DFT-HSE06 gives Ni on Sn's site in rutile SnO2 [P42/mnm] (charge -1, spin 3/2, about D2h symmetry, nucleus: Sn with 6 O at 2.03 to 2.09 Å, 3.68 Å from the atom with the most spin, mean of 4 alike) (remark: the ground state is unsure; the isotropic part lacks core polarization) a tin-119 hyperfine tensor eigenvalue with the smallest absolute value of 0.07 MHz, an A(¹¹⁹Sn) principal value (middle in magnitude) of -0.71 MHz and a largest-magnitude principal value of the ¹¹⁹Sn hyperfine tensor of -5.39 MHz.